Calculations on a (10-11)-oriented Y3La2 surface (space group R-3m) (slab thickness = 9.3 Å) with hybrid DFT (HSE06) yield a calculated VBM–CBM gap of 0.00 eV. With DFT (r2SCAN), we obtain for the (100) surface of WCoNi2 (space group I4/mmm) (5.2 Å film) a spin polarization near the Fermi level of -0.29 % and a maximum local spin moment of 1.957 Bohr magnetons. Calculations on Bi substituting for Te in FrKAg2Te2 (space group P-3m1) (1 in 8) with AM05 yield a calculated energy gap between occupied and unoccupied states of 0.000 eV. Calculations on a Cd_Ag center in AgAu2 (space group I4/mmm) (substituted fraction x = 1/9) with r²SCAN+SOC yield an electronic density of states near the Fermi level (within about 0.4 eV) of 0.278 states/eV per atom.